First-principles data

Calculations on dissociative electron attachment to gas-phase ReO3(NH2) yielding O⁻ and ReO2(NH2) with r²SCAN-D4//ωB97X-D3(BJ) (remark: not checked against measurements) yield a thermochemical threshold energy at 0 K of 4.78 eV. Calculations on the gas-phase electron-impact dissociative ionization e + SiH2FI → SiHFI⁺ + H + 2e with B2GP-PLYP-D3(BJ)//ωB97X-D3(BJ) (remark: not checked against measurements) yield a thermochemical threshold energy at 0 K of 11.46 eV. Calculations on the gas-phase dissociative ionization e⁻ + ZnEt2(thf) → ZnEt2⁺ + THF + 2 e⁻ (thf: tetrahydrofuran) with B2GP-PLYP-D3(BJ)//ωB97X-D3(BJ) (remark: not checked against measurements) yield a thermochemical threshold energy at 0 K of 8.44 eV. With CCSD(T)//ωB97X-D3(BJ), we obtain for the gas-phase electron-impact dissociative ionization e + VOF → VF⁺ + O + 2e (remark: not checked against measurements; some of this molecule's thresholds have a large triples correction) a thermochemical threshold energy at 0 K of 14.04 eV. With PBE0-D3(BJ)//ωB97X-D3(BJ), we obtain for the gas-phase dissociative ionization e⁻ + ZnCl(OiPr) → ZnCl⁺ + OiPr + 2 e⁻ (remark: not checked against measurements) a thermochemical threshold energy at 0 K of 12.38 eV. With ωB97M-V//ωB97X-D3(BJ), we obtain for the gas-phase dissociative electron attachment e⁻ + TaMeCl4 → TaCl4 + CH3⁻ (remark: not checked against measurements) a thermochemical threshold energy at 0 K of 2.23 eV. Calculations on dissociative electron attachment to gas-phase CCl2Br yielding Br⁻ and CCl2 with PBE0-D3(BJ)//ωB97X-D3(BJ) (remark: not checked against measurements) yield a thermochemical threshold energy at 0 K of -0.80 eV. With B2GP-PLYP-D3(BJ)//ωB97X-D3(BJ), we obtain for the gas-phase dissociative electron attachment e⁻ + CoCp → Co + Cp⁻ (remark: not checked against measurements) a thermochemical threshold energy at 0 K of 1.15 eV. With ωB97M-V//ωB97X-D3(BJ), we obtain for the gas-phase dissociative ionization e⁻ + HfMeCl2 → HfCl2 + CH3⁺ + 2 e⁻ (remark: not checked against measurements) a thermochemical threshold energy at 0 K of 12.77 eV. Calculations on the gas-phase dissociative ionization e⁻ + SnMe2F → SnMeF⁺ + CH3 + 2 e⁻ with ωB97M-V//ωB97X-D3(BJ) (remark: not checked against measurements) yield a thermochemical threshold energy at 0 K of 9.99 eV. With B2GP-PLYP-D3(BJ)//ωB97X-D3(BJ), we obtain for the gas-phase dissociative ionization e⁻ + MoCpF → MoF⁺ + Cp + 2 e⁻ (remark: not checked against measurements) a thermochemical threshold energy at 0 K of 12.18 eV. With ωB97M-V//ωB97X-D3(BJ), we obtain for the gas-phase dissociative ionization e⁻ + MoPhF5 → MoPhF4⁺ (rearranged) + F + 2 e⁻ (remark: not checked against measurements; a ground state's spin is unsure) a thermochemical threshold energy at 0 K of 11.46 eV. With r²SCAN-D4//ωB97X-D3(BJ), we obtain for the gas-phase ion-pair formation e⁻ + Al(iPr)Cl → Al(iPr)⁺ + Cl⁻ + e⁻ (remark: not checked against measurements) a thermochemical threshold energy at 0 K of 7.44 eV. With PBE0-D3(BJ)//ωB97X-D3(BJ), we obtain for the gas-phase dissociative electron attachment e⁻ + TaCl4(OSiMe3) → TaCl4 + OSiMe3⁻ (remark: not checked against measurements) a thermochemical threshold energy at 0 K of 2.09 eV. With ωB97M-V//ωB97X-D3(BJ), we obtain for the gas-phase DI process e⁻ + TaCl(OH) → 2e⁻ + TaCl⁺ + OH (remark: not checked against measurements; a ground state's spin is unsure) a thermochemical threshold energy at 0 K of 13.03 eV. Calculations on the gas-phase ion-pair formation e⁻ + TiCl4(OMe2) → TiCl3(OMe2)⁺ + Cl⁻ + e⁻ with PBE0-D3(BJ)//ωB97X-D3(BJ) (remark: not checked against measurements) yield a thermochemical threshold energy at 0 K of 6.73 eV. Calculations on the gas-phase dissociative ionization e⁻ + MgF(OH) → Mg(OH)⁺ + F + 2 e⁻ with B2GP-PLYP-D3(BJ)//ωB97X-D3(BJ) (remark: not checked against measurements) yield a thermochemical threshold energy at 0 K of 13.44 eV. Calculations on the gas-phase ion-pair formation e⁻ + AsH(NHMe)2 → As(NHMe)2⁺ + H⁻ + e⁻ with r²SCAN-D4//ωB97X-D3(BJ) (remark: not checked against measurements) yield a thermochemical threshold energy at 0 K of 8.02 eV. With r²SCAN-D4//ωB97X-D3(BJ), we obtain for the gas-phase dissociative electron attachment e⁻ + n-C4H10 → CH3CHCH2CH3 + H⁻ (parent molecule: butane) (remark: not checked against measurements) a thermochemical threshold energy at 0 K of 3.22 eV. Calculations on the gas-phase dissociative electron attachment e⁻ + Ni(OH)(Me-amd) → Ni(Me-amd) + OH⁻ (Me-amd: N,N'-dimethylacetamidinato) with B2GP-PLYP-D3(BJ)//ωB97X-D3(BJ) (remark: not checked against measurements) yield a thermochemical threshold energy at 0 K of 1.69 eV. Calculations on the gas-phase dissociative electron attachment e⁻ + NiF(dmamp) → Ni(dmamp) + F⁻ (dmamp: 1-dimethylamino-2-methyl-2-propoxo) with B2GP-PLYP-D3(BJ)//ωB97X-D3(BJ) (remark: not checked against measurements; spin-contaminated; an electronic state is unsure) yield a thermochemical threshold energy at 0 K of 2.60 eV. With PBE0-D3(BJ)//ωB97X-D3(BJ), we obtain for the gas-phase electron-impact dissociative ionization e + C2F5CN → CF3CFCN⁺ + F + 2e (parent molecule: pentafluoropropionitrile) a thermochemical threshold energy at 0 K of 14.63 eV. With B2GP-PLYP-D3(BJ)//ωB97X-D3(BJ), we obtain for the dissociative (e,2e) reaction of gas-phase CHF2OCH3 leading to neutral CH3OCF2 and the H⁺ ion (parent molecule: difluoromethyl methyl ether) (remark: this method's mean absolute error is over its lab check's limit) a thermochemical threshold energy at 0 K of 17.88 eV. With B2GP-PLYP-D3(BJ)//ωB97X-D3(BJ), we obtain for dissociative attachment (e + SeH → Se⁻ + H, gas phase) (remark: not checked against measurements) a thermochemical threshold energy at 0 K of 1.18 eV. With CCSD(T)//ωB97X-D3(BJ), we obtain for the gas-phase dissociative electron attachment e⁻ + tBuCHO → (CH3)3CCO⁻ + H (parent molecule: 2,2-dimethylpropanal) (remark: not checked against measurements) a thermochemical threshold energy at 0 K of 3.27 eV. Calculations on e + BaS → Ba+ + S- + e (ion-pair production, gas phase) with ωB97M-V//ωB97X-D3(BJ) (remark: not checked against measurements) yield a thermochemical threshold energy at 0 K of 7.42 eV. With PBE0-D3(BJ)//ωB97X-D3(BJ), we obtain for the gas-phase dissociative ionization e⁻ + ZnMe2(PMe3) → ZnMe2 + PMe3⁺ + 2 e⁻ (remark: not checked against measurements) a thermochemical threshold energy at 0 K of 7.92 eV. With ωB97M-V//ωB97X-D3(BJ), we obtain for the gas-phase dissociative electron attachment e⁻ + Ti(C5Me5)(OMe) → Ti(C5Me5) + OCH3⁻ (remark: not checked against measurements; a ground state's spin is unsure) a thermochemical threshold energy at 0 K of 3.52 eV. Calculations on the Ga(NH2)2⁻ + NH2 channel of dissociative attachment to Ga(NH2)3 in the gas phase with r²SCAN-D4//ωB97X-D3(BJ) (remark: not checked against measurements) yield a thermochemical threshold energy at 0 K of 2.21 eV. Calculations on the gas-phase dissociative electron attachment e⁻ + GeHMe2 → GeHMe⁻ + CH3 with B2GP-PLYP-D3(BJ)//ωB97X-D3(BJ) (remark: not checked against measurements) yield a thermochemical threshold energy at 0 K of 1.39 eV. Calculations on the gas-phase ion-pair formation e⁻ + SnCl2(NH2)2 → SnCl2(NH2)⁺ + NH2⁻ + e⁻ with ωB97M-V//ωB97X-D3(BJ) (remark: not checked against measurements) yield a thermochemical threshold energy at 0 K of 10.37 eV. With B2GP-PLYP-D3(BJ)//ωB97X-D3(BJ), we obtain for the SnCl(OH)2⁻ + OH channel of dissociative attachment to SnCl(OH)3 in the gas phase (remark: not checked against measurements) a thermochemical threshold energy at 0 K of 0.19 eV.